An O atom (bonded to 1 In, 1 Ga and 1 Zn; 3.03 Å from the defect) at an O vacancy holding two H (charge +2; as one H on metal and a hydroxyl; the missing O was bonded to 1 In, 1 Ga and 1 Zn; nearest metals Zn at 1.9 Å, Ga at 2.0 Å, In at 2.5 Å, Ga at 2.7 Å and Ga at 3.1 Å) in amorphous InGaZnO4 (a-InGaZnO4) was studied in LAK on r2SCAN geometries (remark: such values missed their lab check; a learned potential made the glass), where its ¹⁷O quadrupolar coupling constant C_Q equals -3.63 MHz.